DFT results

Compound  Symmetry  Method  Result  observed
K<sub>2</sub>NiS<sub>2</sub>  I4/mmm, tetragonal  r2SCAN+rVV10  calculated band gap 1.34 eV  -
Sr<sub>4</sub>Mn<sub>3</sub>O<sub>9</sub>  I4mm, tetragonal  r2SCAN+U  net magnetic moment μ 0.00 μB/atom  -
Cr<sub>2</sub>TiN<sub>3</sub>  Immm, orthorhombic  GGA-PBE  volume 9.1 Å^3/atom  -
Li<sub>2</sub>MnO<sub>2</sub>  P4<sub>2</sub>/nmc, tetragonal  r²SCAN  energy relative to the most stable decomposition products 24 meV atom⁻¹  -
LiZrAu2Sn2  I-42d  r²SCAN  mass density 9.12 g/cc; cohesive energy per atom 3.97 eV atom⁻¹; density of states at the Fermi level 0.58 per eV per atom  -
KSrRuO<sub>4</sub>  P4/nmm, tetragonal  r2SCAN+rVV10  net magnetic moment μ 0.00 μB/atom  -
lithium fluoride  R3m, rhombohedral  DD-r2SCANH  smallest vertical gap relative to the band gap E<sub>g</sub>, both from DD-r2SCANH 0.00 eV  -
AgCdCrF<sub>5</sub>  Pmmm, orthorhombic  r2SCAN+U  formation energy -2.10 eV atom⁻¹  -
RaBiO<sub>2</sub>I  Cmcm, orthorhombic  r2SCANh  calculated direct gap E<sub>g</sub>^dir 4.02 eV; mass density 7.34 g/cc; energy relative to the most stable decomposition products -94 meV atom⁻¹  -
B2 FeCo  Pm-3m  r²SCAN  mass density 8.34 g/cc; energy relative to the most stable decomposition products -21 meV atom⁻¹; cohesive energy per atom 4.91 eV atom⁻¹; density of states at the Fermi level 0.32 per eV per atom  density = 8.23 g/cm³ (wairauite, calculated from X-ray cell)
GdCo2Cu3  P6/mmm  r²SCAN  net magnetic moment μ 0.79 μB/atom  GdCo2Cu3 (phase not stated): saturation moment per atom = 0.733 μB (4.2 K)
Na<sub>2</sub>Au<sub>6</sub>Zn<sub>11</sub>  R-3m, rhombohedral  r²SCAN  formation energy -0.22 eV atom⁻¹  -
Y2Au2Sn  P4/mbm  r²SCAN  calculated band gap 0.00 eV  -
SrYPd6  Fm-3m  r²SCAN  net magnetic moment μ 0.00 μB/atom  -
cesium tetrabromopalladate(II)  P4<sub>2</sub>/mnm, tetragonal  r2SCAN+rVV10  formation energy -1.36 eV atom⁻¹  -
Mn<sub>6</sub>Pd<sub>6</sub>Ge<sub>5</sub>  P-62m, hexagonal  GGA-PBE  volume 15.2 Å^3/atom  -
Mn(OH)Cl  P6<sub>3</sub>mc, hexagonal  r2SCAN+rVV10  net magnetic moment μ 0.00 μB/atom  -
RbFeTe<sub>2</sub>  C2/m, monoclinic  r2SCAN+rVV10  largest atomic magnetic moment 3.31 μB; μ<sub>0M</sub> 0.00 T; ferromagnetic stabilization energy relative to the lowest competing magnetic order -357 meV per magnetic atom  -
Gd3ZnGa2Al3  P-62m  r²SCAN  shear modulus G 56 GPa; tensile modulus 135 GPa  -
tungsten dioxide  Pbcn, orthorhombic  r²SCAN  bulk modulus 289 GPa  -
CoVO<sub>3</sub>  P-1, triclinic  r²SCAN  μ<sub>0M</sub> 0.00 T  -
Li<sub>3</sub>FeNbO<sub>5</sub>  Cm, monoclinic  HSE  largest atomic magnetic moment 3.41 μB; μ<sub>0M</sub> 0.00 T; ferromagnetic stabilization energy relative to the lowest competing magnetic order -34 meV per magnetic atom  -
LiCaAs  Pnma, orthorhombic  r2SCAN+rVV10  mass density 3.34 g/cc; energy relative to the most stable decomposition products -98 meV atom⁻¹; cohesive energy per atom 3.54 eV atom⁻¹  -
K<sub>3</sub>La<sub>5</sub>As<sub>6</sub>  R3, rhombohedral  HSE  calculated band gap 1.00 eV  -